Simulation summary

BaTl2 in P63/mmc (+0.5% biaxial strain in the (0001) plane) was studied in PBEsol, where its volume equals 33 Å³ per atom.
BiInAsSb in R3m was studied in PBEsol, where its density of states within about 0.2 eV of the Fermi level equals 0.573 states/eV per atom.
half-Heusler ErNiSb in F-43m (-1.5% biaxial strain in the (001) plane) was studied in PBEsol, where its mean Fermi velocity equals 0.931 10⁵ m/s, its largest spin moment on one atom equals 2.636 μB, its energy relative to the unstrained cell equals 6.158 meV/atom and its mean in-plane stress, positive in tension equals -3.345 GPa.
MnNbP2 in P-3m1 (on the lattice of MnVP2) was studied in WC, where its density of states within about 0.2 eV of the Fermi level equals 0.570 states/eV per atom, its mean Fermi velocity equals 3.248 10⁵ m/s, its spin polarisation near the Fermi level equals 2.79 % and its largest spin moment on one atom equals 1.214 μB.